| Crystal | Symmetry | Case | Functional | Remark | Result |
|---|---|---|---|---|---|
| amorphous AlOF | - | ligand transfer F* + HCl → Cl* + HF, which hands Cl to a top Al atom (originally bonded to 4 F and 2 O), surface area of 1.39 nm² per cell | ωB97M-V//r2SCAN+rVV10 | not checked against measurements; one site of one small amorphous model; the starting site has a lower form | ΔE$_{ads}$ before reaction (negative if bound) -0.59 eV; reaction energy from the separated reactants to the separated products 0.28 eV; final-state energy before desorption, relative to the separated reactants -0.21 eV; ΔE$_{des}$ of the gaseous product 0.49 eV |
| Si$_3$Ge (P-4m2) containing 1.5×10²¹ Bi atoms/cm³ in place of 12.5% of the Ge atoms | - | chemically ordered alloy, periodic neutral impurities, r2SCAN lattice of the undoped host, spin-orbit coupling neglected | DFT (r2SCAN) | not checked against measurements | shift of the valence band maximum on doping, referenced to the host atomic cores -0.046 eV; spectral weight retained by the valence band edge 98 %; proportion of the VBM wavefunction residing on Bi 6.0 %; CBM energy of the doped crystal relative to the pristine CBM, after alignment at the host cores -0.365 eV; band-unfolding weight of the CBM state 83 %; Bi character of the CBM 12 % |
| gaseous Ir(OH)2 | - | name: dihydroxoiridium | r2SCAN-D4//ωB97X-D3(BJ) | not checked against measurements | first VDE of the corresponding monoanion 1.97 eV |
| P-substituted Si$_3$Ge (P-4m2 host, 0.694% P occupancy of the Si sites, 2.5×10²⁰ dopants per cm³) | - | ordered alloy, periodic array of neutral dopants, site beside 4 Si, at the undoped r2SCAN lattice, site symmetry -42m, no spin-orbit coupling | DFT (r2SCAN) | not checked against measurements; another form is close in energy, and other methods may prefer it | n/N$_D$ 1 |
| gas-phase ligand-exchange reaction Ga(CH$_3$)$_3$ + AlH(CH$_3$)$_2$ → GaH(CH$_3$)$_2$ + Al(CH$_3$)$_3$ | - | - | collision-limit rate theory on PW6B95-D3(BJ)//ωB97X-D3(BJ) | not checked against measurements; no saddle was found, and the real rate may be far lower | log10 of the upper-bound bimolecular rate constant in cm³/(molecule·s) at 100 °C (high-pressure limit) -9.5; log10 of the upper-bound bimolecular rate constant in cm³/(molecule·s) at 200 °C (high-pressure limit) -9.4; log10 of the upper-bound bimolecular rate constant in cm³/(molecule·s) at 300 °C (high-pressure limit) -9.4; log10 of the upper-bound bimolecular rate constant in cm³/(molecule·s) at 400 °C (high-pressure limit) -9.4 |
| free-standing (011) slab of polar orthorhombic (Pca21) HfO$_2$ with 8 cation layers | - | slab at -1.5% equibiaxial strain, polar axis along [001], coverage of 1 OH⁻ (positive face) and 1 H⁺ (negative face) per 36 Å² | LDA on r2SCAN+rVV10 geometries | not checked against measurements | surface formation energy (mean of both faces, relative to the equally strained crystal and free H2O at 0 K) 1.29 J m⁻²; energy relative to the bulk monoclinic (P21/c) phase without strain and free H2O at 0 K 412.3 meV per cation; ΔE$_{bulk}$ of the parent crystal at the same strain vs. the strain-free m-phase (P21/c) 48.5 meV per cation |
| gaseous BH2(CF3) | - | name: (trifluoromethyl)borane | ωB97M-V without VV10//ωB97X-D3(BJ) | not checked against measurements | mean static electronic polarisability 4.60 Å3 |
| alpha-Si3N4 | P31c | Ce on Si's site, on the 6c site with 4 N neighbours at a mean 1.74 Å | DFT (r2SCAN) | the spin is unsure | unpaired electron count at charge +1 1; unpaired electron count at charge 0 0.0; unpaired electron count at charge -1 1; unpaired electron count at charge -2 2; Ce site-projected magnetic moment inside the PAW augmentation sphere, defect charge +1 0.12 μ_B; Ce site-projected magnetic moment inside the PAW augmentation sphere, defect charge -1 0.96 μ_B |
| Ge:Bi (Fd-3m, [Bi] = 3.4×10²⁰ cm⁻³, 0.781% of Ge sites) | - | periodic dopants in charge state q = 0, undoped lattice parameters from r2SCAN, w/o SOC, CB edge taken as E$_c$(L) | HSE06 on r2SCAN geometries | not checked against measurements | shift of the valence band maximum on doping, referenced to the host atomic cores -0.024 eV; spectral weight retained by the valence band edge 100 %; proportion of the VBM wavefunction residing on Bi 1.0 %; CBM energy of the doped crystal relative to the pristine CBM, after alignment at the host cores -0.061 eV; band-unfolding weight of the CBM state 96 %; Bi character of the CBM 1.9 % |
| amorphous 1:1:2 indium-gallium-zinc oxide | - | In atom (neighbours O at 2.06, 2.08, 2.19 and 2.43 Å; nearest metal Zn at 3.11 Å; 2.04 Å from the defect) with the most spin in its sphere at an O vacancy (charge +1; the missing O was bonded to 1 In and 2 Zn; nearest metals Zn at 1.9 Å, In at 2.0 Å, Zn at 2.4 Å, Zn at 2.8 Å and In at 3.4 Å) | DFT (r2SCAN) | not checked against measurements; a learned potential made the glass; this method's Ga and In couplings were 30 to 70% too small in two measured radicals; the isotropic part lacks core polarization; this form is never the stable one in HSE06 | ¹¹⁵In isotropic hyperfine coupling constant 2638 MHz; ¹¹⁵In hyperfine interaction along the principal axis of weakest coupling 2566 MHz; middle eigenvalue of the In-115 hyperfine matrix (ordered by magnitude) 2572 MHz; ¹¹⁵In hyperfine coupling tensor principal component (largest in magnitude) 2776 MHz |
| the reaction RhCl(PF3)2* + Si* → Rh(PF3)2* + SiCl* on Rh(211) | - | - | rev-vdW-DF2 | this method missed its lab check; a bond is so stretched that an adsorbate may be little more than its pieces; the barrier may be far too high, as the path may not begin at the reactant's lowest pose; only an estimate, as no saddle converged; further bonds break past the saddle | energy barrier measured from the isolated adsorbed reactants 1.21 eV |
| an O vacancy near the interface of Al2O3 on cation-terminated In0.5Ga0.5As(001) | - | 3.3 Å into the amorphous Al2O3 from interface 2, the lower cation-terminated (001) face of In0.5Ga0.5As against Al2O3, at a site bonded to 3 Al | HISS | one site in one model; a metastable level in HSE06; the same calculation in HSE06 missed its lab check | trap energy E$_T$ − E$_V$ for the +1/0 transition, with respect to the In$_{0.5}$Ga$_{0.5}$As valence band 0.66 eV |
| amorphous 2:1:3 indium-gallium-zinc oxide | - | O atom (neighbours Ga at 1.85 Å (which has 4 O), Ga at 1.86 Å (5 O), Zn at 1.91 Å (4 O)), defect-free, melt-quenched sample 1 | HSE06 ΔSCF on r2SCAN geometries | not checked against measurements; a learned potential made the glass | O 1s binding energy relative to the average for oxygen in the defect-free film 0.55 eV |
| neutral He atom interacting with a neutral Sn atom in vacuum | - | lowest state found, a positive value means Sn is the positive end of the dipole | scalar-relativistic r2SCAN | - | dipole moment at R = 0.8 Å -2.52 D; dipole moment at R = 0.9 Å -2.51 D; dipole moment at R = 1 Å -2.37 D; dipole moment at R = 1.1 Å -2.21 D; dipole moment at R = 1.2 Å -2.04 D; dipole moment at R = 1.3 Å -1.86 D |
| a single N adatom on bare GaN(10-10) | - | - | transition-state theory on HSE06//r2SCAN+rVV10 with r2SCAN+rVV10's prefactor | the same calculation in r2SCAN+rVV10 missed its lab check on barriers; the adatom is metastable, as it's lower once it enters or rearranges the surface | jump rate per path along the easiest diffusion direction at 25 °C 2.9e-14 s⁻¹; jump rate per path along the easiest diffusion direction at 100 °C 7.4e-09 s⁻¹; jump rate per path along the easiest diffusion direction at 250 °C 0.011 s⁻¹; jump rate per path along the easiest diffusion direction at 400 °C 31 s⁻¹ |
| CrB-type yttrium monosilicide | Cmcm, no. 63 | (101) single crystal, in-plane transport perpendicular to [10$\bar{1}$], fully diffuse surface scattering (p = 0) | r2SCAN + a Boltzmann size-effect model | not checked against measurements; its bulk resistivity comes from a calculation that missed its lab check | 295 K resistivity of a 5 nm-thick film 86.9 μΩ·cm; 295 K resistivity of a 10 nm-thick film 61.3 μΩ·cm; 295 K resistivity of a 20 nm-thick film 48.7 μΩ·cm |
| third transition state in the aqueous cleavage of the Si-N bond of Si(NHSiH3)2(NH2)-NHSiH3 (a cluster model of silicon nitride) by acid hydrolysis with H3O⁺ | - | 3 further explicit waters, etchant at 1 mol/L, associative path; at this point: H transfer | B3LYP-D4/C-PCM | - | length of the Si–N bond to the leaving group 1.812 Å; modulus of the imaginary frequency ω$_i$ 658 1/cm |
| the reaction Ni(Me-amd)* + H* → Ni* + HMe-amd* on Ni-terminated δ-Ni2Si(100) (axes b < a < c) | - | HMe-amd: N,N'-dimethylacetamidine, Me-amd: N,N'-dimethylacetamidinate | harmonic transition-state theory on r2SCAN+rVV10//rev-vdW-DF2 | the same calculation in rev-vdW-DF2 missed its lab check on barriers; the saddle is only one stage's, and another may be higher; DFT didn't follow the whole path | common logarithm of the rate constant of the forward reaction in s⁻¹ per site, at 200 °C and unit coverages 3.8; common logarithm of the rate constant of the forward reaction in s⁻¹ per site, at 300 °C and unit coverages 5.4; common logarithm of the rate constant of the forward reaction in s⁻¹ per site, at 400 °C and unit coverages 6.5; log10 of the reverse rate constant in s⁻¹ at 300 °C, per site at unit coverages 7.9 |
| reaction Ir(C2H4)2(acac)* → Ir(C2H4)(acac)* + C2H4* on Ir(211) precovered with 4.4 Al per nm² | - | 1.82 nm² cell, acac: acetylacetonate | rev-vdW-DF2 | this method missed its lab check on clean surfaces' barriers; DFT didn't follow the whole path; the clean surface's value is doubtful; it binds differently on the clean surface | difference in gas-referenced transition-state energy between the covered and clean surfaces (covered − clean) 0.04 eV |
| reactant complex of the gas-phase reaction Hf(N(CH3)2)3Cp + cyclo[NHSiH2NHSiH2] → Hf(cyclo[NSiH2NHSiH2])(N(CH3)2)2Cp + HN(CH3)2 | - | singlet; second reactant: a molecular model of a silazane ring of two Si; surface modeled: silicon nitride | PW6B95-D3(BJ)//ωB97X-D3(BJ) | not checked against measurements; a structure keeps a stray imaginary mode | H(298 K) − ΣH(free reactants, 298 K) -57.5 kJ/mol |
| the midpoint of the slip by 1/2[1-11] on (110) in a random bcc W0.833Re0.167 alloy | - | without segregation | RPBE on r2SCAN geometries | not checked against measurements | GSF energy 1401 mJ/m² |
| indium gallium zinc oxide | R3m, no. 160 | Nb$_{\mathrm{Zn}}$, ordered structure, charge state +3, phonon-carrier scattering neglected, defect concentration 1×10²⁰ cm⁻³, directionally averaged | HSE06 (partly with r2SCAN force constants) + T-matrix and Boltzmann transport | the same calculation in r2SCAN missed its lab check on dopants that give free carriers; the defect's scattering is probably a little low; the real, disordered material conducts heat much less well | k$_L$ (T = 200 K) 27.3 W m-1 K-1; k$_L$ (T = 400 K) 13.4 W m-1 K-1; k$_L$ (T = 600 K) 9.08 W m-1 K-1 |
| clean silicon (001) 2×1 surface under an equibiaxial in-plane strain of +1.5% | - | reaction Si2H6(g) → SiH3* + SiH3* (dissociative adsorption; the two halves go to the two atoms of one dimer) at whichever two nearby dimer atoms give the lowest path (bare Si and bare Si), A = 2.44 nm² per surface cell | transition-state theory on rev-vdW-DF2//r2SCAN+rVV10 | r2SCAN+rVV10 missed its lab check on barriers; a lower path may exist | log10 of the gas-surface reaction rate in s⁻¹ per free site at a reactant gas pressure of 1 Torr and 400 °C 0.9; log10 of the gas-surface reaction rate in s⁻¹ per free site at a reactant gas pressure of 1 Torr and 600 °C 1.2; log10 of the gas-surface reaction rate in s⁻¹ per free site at a reactant gas pressure of 1 Torr and 800 °C 1.4; log10 of the gas-surface reaction rate in s⁻¹ per free site at a reactant gas pressure of 1 Torr and 1000 °C 1.6; log10 of the rate coefficient in s⁻¹ for crossing the barrier out of the adsorbed state at 400 °C 8.4; log10 of the rate coefficient in s⁻¹ for crossing the barrier out of the adsorbed state at 600 °C 9.4 |
| *CH$_3$CH(CH$_3$)OH → *CH$_3$C(CH$_3$)OH + *H over Ni(111) | - | - | rev-vdW-DF2 | - | length of the breaking C-H bond in the transition state 1.73 Å; ν‡ (magnitude of the imaginary frequency, fixed slab) 729 1/cm; q$_{Bader}$(ads) at the TS 0.01 e; ZPE correction to E$_a$,fwd -0.20 eV |
| gaseous PO2H | - | name: hydridodioxophosphorus | r2SCAN-D4//ωB97X-D3(BJ) | not checked against measurements | vertical ionisation energy (VIE) 12.53 eV; adiabatic IP 12.17 eV; electron affinity (adiabatic) 1.34 eV; first VDE of the corresponding monoanion 2.25 eV |
| [Ga(NO$_3$)(OH)(H$_2$O)$_4$]+ (solvent: water) | - | octahedral, singlet, ligand bound by 1 O; ligand, in any protonation state: nitrate | B3LYP-D4/C-PCM with 12 explicit outer waters | - | Ga–O(ligand) distance (mean) 2.099 Å; d$_{avg}$(Ga–OH) 1.914 Å; average Ga–OH₂ bond length 2.013 Å; number of hydrogen bonds donated to outer-sphere water molecules 8; number of hydrogen bonds donated to the solute by outer-shell water molecules 5 |
| neutral Kr atom interacting with a neutral Mo atom in vacuum | - | b = 0 trajectory on the lowest electronic state found, as a function of relative translational energy | scalar-relativistic PBE0 | not checked against measurements | apsis of the collision at 1000 eV 0.640 Å; apsis of the collision at 3000 eV 0.4602 Å |
| the gas-phase dissociation SiF2(NCO)⁻ → SiF2 + NCO⁻ | - | - | ωB97M-V//ωB97X-D3(BJ) | not checked against measurements | dissociation energy D_0 1.98 eV |
| gaseous GeI2⁺ | - | doublet, cation of: diiodogermylene | ωB97X-D3(BJ) | - | zero-point vibrational energy 0.039 eV |
| the reactant complex of the gas-phase reaction Ru(C2H5)Cp(CO) + cyclo[NHSiH2NHSiH2] → RuH(cyclo[NSiH2NHSiH2])(C2H5)Cp(CO) | - | singlet; second reactant: a molecular model of a silazane ring of two Si; surface modeled: silicon nitride | r2SCAN-D4//ωB97X-D3(BJ) | not checked against measurements; a structure keeps a stray imaginary mode | H(298 K) − ΣH(free reactants, 298 K) -108.6 kJ/mol |
| Bi at the coincidence interface of Cu(111) with Ru(0001) | - | one solute atom per 0.72 nm², matched at 13:12 surface cells, rotated by 16.1°, Ru strained by -2.7% and -2.7% | DFT (PBEsol) | the same calculation in r2SCAN missed its lab check; an idealized interface, with no sites tried inside the Ru; the conductor would break within itself first | Rice-Wang strengthening energy per solute atom (positive = strengthening, negative = embrittling), solute remaining on the Ru surface -2.77 eV |
| ZB gallium arsenide | - | migration of the F interstitial, path: the lowest for long-range travel, charge -1 | DFT (PBEsol) | the same calculation in r2SCAN missed its lab check | volume of migration, defined as +∂E$_m$/∂p 1.0 Å3; rate of change of the diffusion barrier with equibiaxial tensile strain in the (001) plane -5 meV/%; min. dE_m/dε over orientations (uniaxial stress ∥ [110], tensile ε > 0) -28 meV/%; max. dE_m/dε over orientations (uniaxial stress ∥ [110], tensile ε > 0) 23 meV/% |